DFT results

gaseous Ti(NMe2)2(OH)2; PBE0-D3(BJ); interatomic distance between the central titanium atom and the nitrogen atom of the ligand 1.879 Å; shortest Ti–O bond distance between the central atom and a ligand 1.818 Å; r_max(Ti–O), central atom to ligand 1.829 Å; intrinsic atomic orbital charge on the central Ti 1.44 e; net Bader charge on the Ti center 2.22 e
gas-phase reaction Ti(N(CH3)2)4 + Si(OH)(NH2)3 → Ti(OSi(NH2)3)(N(CH3)2)3 + HN(CH3)2, second reactant: a molecular model of a silanol on nitride; surface modeled: silicon nitride; ωB97X-D3(BJ); first reactant's reacting Ti–N bond length 1.90 Å; Mayer bond order of the reacting Ti-N bond in the first reactant 0.96; Ti partial charge in the first reactant (Hirshfeld scheme) 0.51 e; length of the hydrogen–oxygen bond that reacts in the second reactant 0.96 Å; MBO(H–O) for the reacting bond in the second reactant 0.94